Simulation summary

crystal; functional; result
hexagonal hafnium (10-10)/hexagonal gallium nitride (10-10) interface; r2SCAN+rVV10; "shortest nearest-neighbour distance across the interface 2.01 Å; interfacial dipole -0.406 eV"
cubic TaIr3 (100)/tetragonal magnesium hydride (110) interface; r2SCAN+rVV10; "shortest nearest-neighbour distance across the interface 1.64 Å; interfacial dipole 0.788 eV"
P63/mmc AuSn(10-10) on Pnma SrHfO3(010); r2SCAN+rVV10; "shortest nearest-neighbour distance across the interface 2.18 Å; interfacial dipole 1.28 eV"
fcc nickel (100)/cubic strontium titanate (100) interface; r2SCAN+rVV10; "shortest nearest-neighbour distance across the interface 1.95 Å; interfacial dipole 0.896 eV"
cubic strontium titanate (100)/cubic copper tantalum sulfide (100) interface; r2SCAN+rVV10; shortest nearest-neighbour distance across the interface 1.83 Å
1T'-MoTe2 (001)/cubic potassium selenide (111) interface; r2SCAN+rVV10; "shortest nearest-neighbour distance across the interface 3.40 Å; interfacial dipole 1.43 eV"
fcc silver (100)/trirutile magnesium antimonate (100) interface; r2SCAN+rVV10; "shortest nearest-neighbour distance across the interface 2.22 Å; interfacial dipole -2.23 eV"
Pmmn Cu3Sn(100) on F-43m BAs(110); r2SCAN+rVV10; "shortest nearest-neighbour distance across the interface 2.14 Å; interfacial dipole -0.298 eV"
body-centered tetragonal indium (101)/cubic carbon (111) interface; r2SCAN+rVV10; shortest nearest-neighbour distance across the interface 2.29 Å
P-4m2 AlInAs2(001) [zincblende (100)] on Fd-3m Si(100); r2SCAN+rVV10; "shortest nearest-neighbour distance across the interface 2.45 Å; interfacial dipole -0.672 eV"
rhombohedral cadmium chloride (0001)/rhombohedral iridium trifluoride (0001) interface; r2SCAN+rVV10; "shortest nearest-neighbour distance across the interface 2.13 Å; interfacial dipole -1.21 eV"
fcc platinum (111)/α-B6O (0001) interface; r2SCAN+rVV10; "shortest nearest-neighbour distance across the interface 2.05 Å; interfacial dipole 0.325 eV"
fcc silver (100)/cubic potassium chloride (100) interface; r2SCAN+rVV10; "shortest nearest-neighbour distance across the interface 3.04 Å; interfacial dipole 1.19 eV"
β-Ta2N (0001)/orthorhombic AlGaN2 (010) [wurtzite (10-10)] interface, lattice match 2; r2SCAN+rVV10; "shortest nearest-neighbour distance across the interface 1.99 Å; interfacial dipole 0.616 eV"
hexagonal niobium disilicide (10-10)/cubic SiGe (110) interface; r2SCAN+rVV10; "shortest nearest-neighbour distance across the interface 2.41 Å; interfacial dipole -1.42 eV"
cubic iron (111)/orthorhombic strontium zinc oxide (001) interface; r2SCAN+rVV10; "shortest nearest-neighbour distance across the interface 1.86 Å; interfacial dipole -0.190 eV"
fcc gold (110)/cubic boron arsenide (110) interface; r2SCAN+rVV10; "shortest nearest-neighbour distance across the interface 2.17 Å; interfacial dipole -0.00634 eV"
fcc palladium (100)/cubic barium stannate (100) interface; r2SCAN+rVV10; "shortest nearest-neighbour distance across the interface 2.16 Å; interfacial dipole 0.500 eV"
fluorite-type nickel disilicide (111)/silica (101) [I-42d] interface; r2SCAN+rVV10; "shortest nearest-neighbour distance across the interface 1.63 Å; interfacial dipole -0.886 eV"
P63/mmc Ti3Al(0001) on F-43m BeTe(110); r2SCAN+rVV10; "shortest nearest-neighbour distance across the interface 2.40 Å; interfacial dipole 0.228 eV"
cubic titanium nitride (100)/hexagonal lithium phosphide (0001) interface; r2SCAN+rVV10; "shortest nearest-neighbour distance across the interface 1.92 Å; interfacial dipole 0.951 eV"
cubic iron (111)/trigonal CaO2H2 (0001) interface; r2SCAN+rVV10; "shortest nearest-neighbour distance across the interface 1.72 Å; interfacial dipole 2.20 eV"
β-Ta2N (10-10)/orthorhombic disilicon dinitride oxide (100) interface, lattice match 2; r2SCAN+rVV10; shortest nearest-neighbour distance across the interface 2.06 Å
orthorhombic dinickel germanide (001)/hexagonal aluminum nitride (10-10) interface; r2SCAN+rVV10; "shortest nearest-neighbour distance across the interface 1.89 Å; interfacial dipole 0.249 eV"
orthorhombic Nb2B3 (010)/rhombohedral cadmium chloride (0001) interface; r2SCAN+rVV10; "shortest nearest-neighbour distance across the interface 2.54 Å; interfacial dipole -0.519 eV"
fcc silver (100)/cubic barium sulfide (100) interface; r2SCAN+rVV10; "shortest nearest-neighbour distance across the interface 2.82 Å; interfacial dipole 1.72 eV"
bcc tungsten (110)/monoclinic lanthanum tantalate (100) interface; r2SCAN+rVV10; "shortest nearest-neighbour distance across the interface 2.03 Å; interfacial dipole 2.33 eV"
C15 YNi2 (111)/antifluorite lithium oxide (111) interface; r2SCAN+rVV10; "shortest nearest-neighbour distance across the interface 2.25 Å; interfacial dipole 2.32 eV"
Fm-3m HoAs(100) on R-3c AlF3(11-20); r2SCAN+rVV10; "shortest nearest-neighbour distance across the interface 2.16 Å; interfacial dipole -2.15 eV"
trirutile magnesium bismuthate (100)/rhombohedral alumina (01-12) interface; r2SCAN+rVV10; "shortest nearest-neighbour distance across the interface 1.80 Å; interfacial dipole 1.35 eV"
rhombohedral antimony (01-15)/cubic barium zirconate (100) interface; r2SCAN+rVV10; "shortest nearest-neighbour distance across the interface 2.05 Å; interfacial dipole 1.64 eV"
Fm-3m Cu(111) on P-3m1 MgI2(0001); r2SCAN+rVV10; "shortest nearest-neighbour distance across the interface 3.00 Å; interfacial dipole 1.27 eV"